Computed values

Within DFT-HSE06, LiSrN (P42/mmc) is found to have a computed Eg of 1.14 eV.